- Y5HfP6 (C2/m), (010) surface, 5.9 Å film: r2SCAN+SOC (remark: doubtful: it includes the strain energy of another functional's geometry) γ_surf 1.64 J/m2
- intermetallic Ir3Sn4(10-11) surface (R-3m), 7.1 Å thick: rev-vdW-DF2 (remark: doubtful: it includes the strain energy of another functional's geometry) γ_surf 1.06 J/m2
- La2Ni3IrGe4 (lanthanum nickel iridium germanide) (P4mm): r2SCAN meta-GGA average DOS within approximately ±0.4 eV of the Fermi level 0.637 states/eV per atom
- CsAuCdSe2 (cesium gold cadmium selenide) (C2/m), neutral Cd monovacancy, 30 atoms/cell: DFT (PBEsol) (remark: doubtful: the moment doesn't fit the electron count, so bands are partly filled on this k-mesh) net spin magnetization integrated over the cell 1.167 μB, maximum local spin moment 0.183 μB